DFT results

HSE run on near-interfacial V_O with a neighboring 2 O → 2 N substitution in the a-SiO2/a-InGaZnO4 stack (model 2), a-SiO2 side of interface 1, d = 0.4 Å (remark: one site in one model; includes a wider rearrangement of the stack; not checked against measurements) finished: passivation reaction energy (negative if exothermic) exchanging atoms with N2 molecules and O2 molecules, Fermi level at mid-gap of amorphous InGaZnO4 = 7.71 eV